crystal  space group  case  method  remark  result
K2AuF  R-3m  -  DFT (PBEsol)  -  elastic constant C13 16.85 GPa; elastic constant C33 43.06 GPa; elastic constant C44 15.61 GPa; isotropic Poisson ratio (VRH) 0.309; longitudinal sound speed in the polycrystalline material 2.581 km s⁻¹; transverse acoustic velocity vT in polycrystalline form 1.356 km s⁻¹
Cu3Ga  I4/mmm  -  DFT (r2SCAN)  without LO-TO splitting  highest Γ-point phonon frequency 233 cm-1
Cd2ZnSeSTe  Imm2  -  hybrid DFT (HSE06)  -  atomic volume 27.6 Å^3/atom
Cr2Ir  Cmcm  -  hybrid DFT (HSE06)  -  softest optical mode frequency at q = 0 (negative if unstable) 90.23 cm-1
Ce4Mn4SiGe3  I4mm  at 15 GPa  MACE-MPA-0 (machine-learned potential)  -  atomic volume 16.7 Å^3/atom
gamma-GaSe  R3m  +2.4% uniaxial strain along [1-100], other dimensions held  rev-vdW-DF2  -  E(ε) − E(0) 3.871 meV per atom; uniaxial stress (tension positive) 2.054 GPa
MgTiTeO6  P312  -  SevenNet-l3i5 (machine-learned potential)  without LO-TO splitting  highest Γ-point phonon frequency 633 cm-1
TiW2RuN2  Imm2  -  MS-PBEl  -  electronic density of states near the Fermi level (within about 0.2 eV) 0.380 states/eV per atom
NbAuLi  Cmme  at 12 GPa  r2SCAN+rVV10+SOC  -  atomic volume 14.3 Å^3/atom
TiMoSi3C5  P3m1  +2% biaxial strain in the (0001) plane  hybrid DFT (HSE06)  -  calculated E_gap 0.00 eV
SnPbGe2  Pmc2_1  -1.6% biaxial strain in the (001) plane  PET-OMAD-S (machine-learned potential)  -  softest optical mode frequency at q = 0 (negative if unstable) 18.86 cm-1
MgGa2Se2Te2  C2  -  DFT (r2SCAN)  -  minimum first-shell coordination distance d_min of Mg 2.606 Å; longest Mg bond length in the first coordination shell 2.808 Å
Cu2GaBiO6  R3  -  PBEsol+DMFT  -  maximum long-time d-shell magnetic moment in the paramagnetic phase 0.345 μ_B; largest instantaneous d-shell moment m_inst 0.951 μ_B; quasiparticle mass renormalization 1.492
Sc2MnFeAu8  I4/mmm  -  DFT (r2SCAN)  -  net spin moment 0.64 Bohr magnetons per atom
Ti3ZnO  P63/mmc  -  hybrid DFT (HSE06)  -  electronic density of states near the Fermi level (within about 0.2 eV) 0.571 states/eV per atom
LiAgGa2S4  I-42m  -1.2% biaxial strain in the (001) plane  evGW0@r2SCAN  -  calculated E_gap 3.10 eV